Calculated properties

Within r2SCAN, Ag2Zn2F7 [Fd-3m] is found to have an elastic stiffness C11 of 136 GPa, an elastic stiffness C12 of 82.7 GPa and an elastic stiffness C44 of 23.5 GPa.
Within r2SCAN+rVV10, C14H10ClN3S2 [P2_1] is found to have an elastic stiffness C44 of 5.8 GPa, an elastic stiffness C55 of 5.2 GPa, an elastic stiffness C66 of 10.2 GPa, an elastic stiffness C15 of -0.4 GPa, an elastic stiffness C25 of -0.8 GPa and an elastic stiffness C35 of 2.5 GPa.